Al3FeN4 (P6_3mc, hexagonal), (11-20) face | DFT (PBEsol) | surface energy: 2.0 J/m2
alpha-SnO (P4/nmm, tetragonal) | r2SCAN+U | density: 6.25 g/cm³ [measured: density = 6.45 g/cm³ (given as specific gravity)]
Ac2Ge2O7 (P2_1/c, monoclinic) | r2SCAN meta-GGA | shear modulus: 35 GPa | Young's modulus: 91 GPa
dolomite-type BaSnB2O6 | HSE06 hybrid DFT | volume: 13 Å³/atom
wurtzite-derived Mg2SbN3 (Cmc21) | Meep, on r2SCAN+rVV10 with the gap of HSE06 | wire-grid extinction ratio at 193 nm: 27.6 dB | wire-grid transmittance at 193 nm: 24 %
Ti2Te (P4/nmm, tetragonal) | r2SCAN+D4 (remark: the magnetic order is undecided) | largest atomic moment: 0.36 μB | magnetisation: 0.00 T | size of the spin polarisation at Fermi level: 0.00 % | lead of parallel spins over the best other order: -4 meV per magnetic atom
Cs2CoO3 (Cmcm) | r2SCAN+U | formation energy: -1.4 eV/atom
Nb6Mg3O11 (P-3m1, trigonal) | HSE06 hybrid DFT | lattice thermal conductivity along a at 300 K by the Boltzmann equation in HSE06: 20.92 W/(m K) | lattice thermal conductivity along b at 300 K by the Boltzmann equation in HSE06: 20.92 W/(m K) | lattice thermal conductivity along c at 300 K by the Boltzmann equation in HSE06: 17.13 W/(m K) | free path beyond which half of the heat is carried at 300 K by the Boltzmann equation in HSE06: 117.1 nm | mean lattice thermal conductivity with one isotope of each element at 300 K by the Boltzmann equation in HSE06: 19.87 W/(m K) | share of the heat-carrying phonons' scattering that is by four-phonon collisions at 300 K by the Boltzmann equation in HSE06: 1.8 %